First-principles data

| Compound | Case | Method | Remark | Result |
|---|---|---|---|---|
| unsupported (111) thin film of brookite-phase TiO₂ with 4 cation layers | indexed in a 9.2 × 5.4 × 5.1 Å basis, double-sided H₂O adsorption, 4 per side per 74 Å² cell | r²SCAN+rVV10 | the same calculation in HSE06 missed its lab check; sensitive to the arrangement of H; the k-mesh can miss a band edge | E_vac − E_VBM(bulk) averaged over both surfaces 6.69 eV |
| Pca2_1 HfO₂ (111) slab in vacuum (5 cation layers) | polar axis ∥ c, 4 O removed and 4 NH put in instead at each surface of a 45 Å² cell | one-shot HSE06 on r²SCAN+rVV10 orbitals and geometries | not checked against measurements; sensitive to the arrangement of H; the k-mesh can miss a band edge | ionization energy at the positive polar face 4.39 eV; ionization energy of the negative polar surface 5.81 eV; computed bandgap (counting any surface states) 3.53 eV |
| isolated slab with 6 metal-atom layers built from bulk P21/c ZrO₂ in the (1̄11) orientation | no surface passivation, Ba incorporated on Zr sites of the second cation layer from the top, 1 per 44 Å² cell along with 1 oxygen vacancy | one-shot HSE06 on r²SCAN+rVV10 orbitals and geometries | not checked against measurements; the k-mesh can miss a band edge | ionization energy of the surface near the dopants 7.19 eV; ionisation energy of the far face 7.60 eV; electron affinity Eea of the film face nearer the dopant atoms 2.36 eV; electron affinity of the far surface 2.77 eV; computed bandgap (counting any surface states) 4.84 eV |
| a free-standing (011) film of 8 cation layers cut from monoclinic (P21/c) Hf0.5Zr0.5O2 | Hf and Zr in alternate planes, with 1 × (3 O replaced by 2 N) on each face per 38 Å² cell | r²SCAN+rVV10 | not checked against measurements; the k-mesh can miss a band edge | E_vac − E_VBM at the surface with the higher E_vac 5.29 eV; ionisation energy I measured to the lower of the slab's two vacuum levels 5.25 eV; electron affinity χ on the side with the higher vacuum level 1.51 eV; EEA on the low-vacuum-level side of the slab 1.47 eV; computed bandgap (counting any surface states) 3.78 eV |
| free-standing α-Ga₂O₃(101̄0) thin film (corundum, R3̄c, 9 cation layers) | indices based on a 5.0 × 5.0 × 13.4 Å unit cell, bare surfaces | one-shot HSE06 on r²SCAN+rVV10 orbitals and geometries | not checked against measurements; the k-mesh can miss a band edge | VBM depth below the mean vacuum level of the two faces 7.97 eV; electron affinity χ (two-surface average) 4.33 eV; computed bandgap (counting any surface states) 3.64 eV |
| (0001)-cut slab of B4 (wurtzite, P63mc) ZnO with 7 cationic layers and vacuum on both sides | 2×2 cell, 2 OH⁻ on the positive face and 2 H⁺ on the negative face, 1 Ca substituting Zn per 36 Å² cell, dopants in the middle layers | one-shot HSE06 on r²SCAN+rVV10 orbitals and geometries | not checked against measurements; sensitive to the arrangement of H; the k-mesh can miss a band edge | ionization energy at the positive polar face 5.32 eV; ionization energy of the negative polar surface 5.93 eV; EA of the positively polarized surface 2.57 eV; electron affinity E_vac − EC on the side with negative bound polarization charge 3.17 eV; computed bandgap (counting any surface states) 2.75 eV |
| isolated slab with 6 metal-atom layers built from bulk P21/c ZrO₂ in the (1̄11) orientation | clean surfaces, 1 substitutional Ce for Zr in a 44 Å² lateral cell, dopants at the film centre | one-shot HSE06 on r²SCAN+rVV10 orbitals and geometries | not checked against measurements; the k-mesh can miss a band edge | E_vac − E_VBM at the surface with the higher E_vac 7.58 eV; ionisation energy I measured to the lower of the slab's two vacuum levels 7.52 eV; electron affinity χ on the side with the higher vacuum level 3.01 eV; EEA on the low-vacuum-level side of the slab 2.96 eV; computed bandgap (counting any surface states) 4.57 eV |
| a free-standing (111) film of 6 cation layers cut from polar orthorhombic (Pca21) HfO2 | polar axis c, with 1 × (OH⁻ added on the positive face and H⁺ added on the negative face), doped with 2 Y for Hf and 1 O vacancy per 45 Å² cell, dopants in the outermost cation layer at the polarization's negative face | one-shot HSE06 on r²SCAN+rVV10 orbitals and geometries | not checked against measurements; includes a lasting rearrangement of the host; sensitive to the arrangement of H; the k-mesh can miss a band edge | ionization energy at the positive polar face 7.28 eV; ionization energy of the negative polar surface 5.73 eV; EA of the positively polarized surface 2.57 eV; electron affinity E_vac − EC on the side with negative bound polarization charge 1.02 eV; computed bandgap (counting any surface states) 4.71 eV |
| unsupported 6-cation-layer ZrO₂ (010) slab cleaved from the centrosymmetric orthorhombic Pbcn phase | indices based on a 5.0 × 5.6 × 5.2 Å unit cell, bare surfaces | r²SCAN+rVV10 | not checked against measurements; the Pbcn crystal isn't quite a minimum; it may have no barrier to the lower form; only metastable; the k-mesh can miss a band edge | VBM depth below the mean vacuum level of the two faces 4.52 eV; electron affinity χ (two-surface average) 1.32 eV; computed bandgap (counting any surface states) 3.20 eV |
| unsupported (112̄0) film of hexagonal (P-3m1) La₂O₃, 12 cation layers thick | indices based on a 3.9 × 3.9 × 6.1 Å unit cell, bare surfaces | r²SCAN+rVV10 | not checked against measurements; the k-mesh can miss a band edge | VBM depth below the mean vacuum level of the two faces 4.08 eV; electron affinity χ (two-surface average) 0.91 eV; computed bandgap (counting any surface states) 3.17 eV |
| free-standing rutile (P42/mnm) SnO₂(110) slab with 4 cation layers | 2×1 cell with per-face substitution 1 × (3 O ⟶ 2 N), 43 Å² cell area | one-shot HSE06 on r²SCAN+rVV10 orbitals and geometries | not checked against measurements; the k-mesh can miss a band edge | VBM depth below the mean vacuum level of the two faces 7.28 eV; electron affinity χ (two-surface average) 5.79 eV; computed bandgap (counting any surface states) 1.48 eV |
| a free-standing (101) film of 6 cation layers cut from anatase (I41/amd) TiO2 | 2×1 cell, bare, doped with 2 La for Ti and 1 O vacancy per 39 Å² cell, dopants in the outermost cation layer | r²SCAN+rVV10 | not checked against measurements; the k-mesh can miss a band edge | ionization energy of the surface near the dopants 6.32 eV; ionisation energy of the far face 7.36 eV; electron affinity Eea of the film face nearer the dopant atoms 3.98 eV; electron affinity of the far surface 5.02 eV; computed bandgap (counting any surface states) 2.34 eV |
| isolated slab with 6 metal-atom layers built from bulk P21/c ZrO₂ in the (1̄11) orientation | adsorbate-free, 2 Sm substituted for Zr and 1 O removed per 44 Å² cell, Sm at the film center | one-shot HSE06 on r²SCAN+rVV10 orbitals and geometries | not checked against measurements; the k-mesh can miss a band edge; 4f levels left out | E_vac − E_VBM at the surface with the higher E_vac 7.61 eV; ionisation energy I measured to the lower of the slab's two vacuum levels 7.09 eV; electron affinity χ on the side with the higher vacuum level 2.94 eV; EEA on the low-vacuum-level side of the slab 2.42 eV; computed bandgap (counting any surface states) 4.68 eV |
| unsupported AlN(110) film (NaCl structure, Fm-3m, 10 cation layers) | (2×2) surface cell of 46 Å², 5 H₂O adsorbed per side | r²SCAN+rVV10 | not checked against measurements; some molecules are loosely bound and turn easily; sensitive to the arrangement of H; the k-mesh can miss a band edge | VBM depth below the mean vacuum level of the two faces 2.98 eV; electron affinity χ (two-surface average) 0.63 eV; computed bandgap (counting any surface states) 2.35 eV |
| Pca2_1 Hf₀.₅Zr₀.₅O₂ (001) slab in vacuum (6 cation layers) | polar axis c, Hf and Zr in alternate planes, 1×2 cell, with 2 × (OH⁻ added on the positive face and H⁺ added on the negative face), doped with 1 Ta for Hf and 1 N for O per 53 Å² cell, dopants in the middle layers | r²SCAN+rVV10 | not checked against measurements; sensitive to the arrangement of H; the k-mesh can miss a band edge | ionization energy at the positive polar face 6.26 eV; ionization energy of the negative polar surface 5.35 eV; EA of the positively polarized surface 2.69 eV; electron affinity E_vac − EC on the side with negative bound polarization charge 1.78 eV; computed bandgap (counting any surface states) 3.57 eV |
| free-standing rutile (P42/mnm) TiO₂(110) slab with 6 cation layers | dopants in the surface cation layer: 1 Ce for Ti in a bare 2×1 cell of 38 Å² | one-shot HSE06 on r²SCAN+rVV10 orbitals and geometries | not checked against measurements; the k-mesh can miss a band edge | ionization energy of the surface near the dopants 6.55 eV; ionisation energy of the far face 8.32 eV |
| isolated slab with 6 metal-atom layers built from bulk P21/c ZrO₂ in the (111) orientation | clean surfaces, 1 substitutional Ge for Zr in a 49 Å² lateral cell, dopants at the film centre | one-shot HSE06 on r²SCAN+rVV10 orbitals and geometries | not checked against measurements; the k-mesh can miss a band edge | E_vac − E_VBM at the surface with the higher E_vac 7.85 eV; ionisation energy I measured to the lower of the slab's two vacuum levels 7.65 eV; electron affinity χ on the side with the higher vacuum level 2.74 eV; EEA on the low-vacuum-level side of the slab 2.54 eV; computed bandgap (counting any surface states) 5.11 eV |
| Pca2_1 ZrO₂ (111) slab in vacuum (6 cation layers) | c as the polar axis, (1×2) cell, adsorbates: 2 OH⁻ (positive face) and 2 H⁺ (negative face), defects per 92 Å² cell: 2 Al_Zr and 1 V_O, dopant site: outermost cation layer at the positive polar face | one-shot HSE06 on r²SCAN+rVV10 orbitals and geometries | not checked against measurements; includes a lasting rearrangement of the host; sensitive to the arrangement of H; the k-mesh can miss a band edge | ionization energy at the positive polar face 7.36 eV; ionization energy of the negative polar surface 7.03 eV; EA of the positively polarized surface 2.00 eV; electron affinity E_vac − EC on the side with negative bound polarization charge 1.68 eV; computed bandgap (counting any surface states) 5.35 eV |
| isolated slab with 6 metal-atom layers built from bulk P21/c Hf₀.₅Zr₀.₅O₂ in the (1̄11) orientation | Hf/Zr alternating planes, non-passivated, 1 Mg_Hf and 1 V_O in each 44 Å² cell, dopants placed in the outermost cation layer | r²SCAN+rVV10 | not checked against measurements; the k-mesh can miss a band edge | ionization energy of the surface near the dopants 6.57 eV; ionisation energy of the far face 6.83 eV; electron affinity Eea of the film face nearer the dopant atoms 2.62 eV; electron affinity of the far surface 2.88 eV; computed bandgap (counting any surface states) 3.95 eV |
| free-standing rutile (P42/mnm) GeO₂(101) slab with 6 cation layers | 2 × (one O → 2 F) per face, 2×1 cell, 46 Å² | r²SCAN+rVV10 | the same calculation in HSE06 missed its lab check; the k-mesh can miss a band edge | E_vac − E_VBM(bulk) averaged over both surfaces 9.12 eV |
| isolated slab with 6 metal-atom layers built from bulk P21/c Hf₀.₅Zr₀.₅O₂ in the (1̄11) orientation | Hf and Zr in alternate planes, 2×1 cell, bare, doped with 2 La for Hf and 1 O vacancy per 88 Å² cell, dopants in the middle layers | r²SCAN+rVV10 | not checked against measurements; the k-mesh can miss a band edge | E_vac − E_VBM at the surface with the higher E_vac 6.89 eV; ionisation energy I measured to the lower of the slab's two vacuum levels 6.56 eV; electron affinity χ on the side with the higher vacuum level 3.09 eV; EEA on the low-vacuum-level side of the slab 2.76 eV; computed bandgap (counting any surface states) 3.80 eV |
| Pca2_1 ZrO₂ (001) slab in vacuum (6 cation layers) | c as the polar axis, (1×2) cell, adsorbates: 2 OH⁻ (positive face) and 2 H⁺ (negative face), defects per 53 Å² cell: 2 Ga_Zr and 1 V_O, dopant site: outermost cation layer at the positive polar face | r²SCAN+rVV10 | not checked against measurements; includes a lasting rearrangement of the host; sensitive to the arrangement of H; the k-mesh can miss a band edge | ionization energy at the positive polar face 6.55 eV; ionization energy of the negative polar surface 5.93 eV; EA of the positively polarized surface 2.51 eV; electron affinity E_vac − EC on the side with negative bound polarization charge 1.89 eV; computed bandgap (counting any surface states) 4.04 eV |
| substrate-free film with 6 layers of cations cut parallel to (2̄01) from a theta-phase Al₂O₃ crystal (C2/m) | 2×1 slab with H₂O adsorbed on both sides, 4 per 41 Å² on each, indexed to a 11.8 × 2.9 × 5.6 Å cell | r²SCAN+rVV10 | not checked against measurements; some molecules are loosely bound and turn easily; sensitive to the arrangement of H; the k-mesh can miss a band edge | VBM depth below the mean vacuum level of the two faces 6.99 eV; electron affinity χ (two-surface average) 1.50 eV; computed bandgap (counting any surface states) 5.50 eV |
| Pca2_1 ZrO₂ (100) slab in vacuum (6 cation layers) | polar axis c, 1×2 cell, bare, 1 Y for Zr and 1 interstitial H per 51 Å² cell, dopants in the second cation layer | r²SCAN+rVV10 | not checked against measurements; the doped film is only metastable; includes a move of the H to the surface; the k-mesh can miss a band edge | ionization energy of the surface near the dopants 6.19 eV; ionisation energy of the far face 7.58 eV; electron affinity Eea of the film face nearer the dopant atoms 2.83 eV; electron affinity of the far surface 4.21 eV; computed bandgap (counting any surface states) 3.37 eV |